First-principles data

DFT (PBE) run on PbHfO3 (Pm-3m), on the lattice of PbTiO3 finished: avg. NN distance rNN = 2.147 Å, mean Hf-site bond distance (CN = 6) = 1.983 Å
DFT (PBEsol) run on In3GaP3As (No. 25), +2.4% biaxial (001) strain at constant perpendicular cell length finished: avg. NN distance rNN = 2.510 Å, minimum first-shell distance around In = 2.571 Å, longest center-to-vertex distance in the In coordination polyhedron = 2.646 Å
DFT (PBEsol) run on Pt5Co4Pd (P4/m), on the lattice of Fe5Co4Pd finished: avg. NN distance rNN = 2.432 Å, mean distance between the Pt site and its first-shell neighbors = 2.609 Å
PBE+D3(BJ) run on Bi2Sb2Se3Te3 (No. 6), -1.5% biaxial (001) strain at constant perpendicular cell length finished: avg. NN distance rNN = 2.897 Å, minimum first-shell distance around Bi = 2.864 Å, longest center-to-vertex distance in the Bi coordination polyhedron = 3.142 Å
DFT (PBE) run on Ag6CS (P-6m2), on the lattice of Ag6CSe finished: avg. NN distance rNN = 2.492 Å, mean S-site bond distance (CN = 5) = 2.658 Å
DFT (PBE) run on MgCd3F8 (No. 71), using the MgMn3F8 cell parameters finished: avg. NN distance rNN = 2.018 Å, mean Cd-site bond distance (CN = 6) = 2.175 Å
DFT (PBEsol) run on lithium zinc thiophosphate (No. 82), -4.5% biaxial (001) strain at constant perpendicular cell length finished: avg. NN distance rNN = 2.116 Å, minimum first-shell distance around P = 2.042 Å, longest center-to-vertex distance in the P coordination polyhedron = 2.042 Å
DFT (PBEsol) run on InAl3O6 (No. 146), +2.4% biaxial (0001) strain at constant perpendicular cell length finished: avg. NN distance rNN = 1.931 Å, minimum first-shell distance around In = 2.100 Å, longest center-to-vertex distance in the In coordination polyhedron = 2.306 Å
DFT (PBEsol) run on Sc2InN3 (C2/m), +1.5% shear strain between [010] and [100] finished: avg. NN distance rNN = 2.236 Å, minimum first-shell distance around N = 2.194 Å, longest center-to-vertex distance in the N coordination polyhedron = 2.340 Å
DFT (PBE) run on ReSSe, sheet, on the lattice of WSSe finished: avg. NN distance rNN = 2.443 Å, thickness t measured between outermost atomic centres = 3.220 Å, mean Re-site bond distance (CN = 6) = 2.476 Å
DFT (PBEsol) run on Rb2O6IBr (No. 8) (remark: doubtful) finished: avg. NN distance rNN = 2.010 Å
DFT (PBEsol) run on CoNiO2 (No. 166), +1.5% uniaxial deformation along [0001], cell otherwise fixed finished: avg. NN distance rNN = 2.070 Å, minimum first-shell distance around Ni = 2.062 Å, longest center-to-vertex distance in the Ni coordination polyhedron = 2.062 Å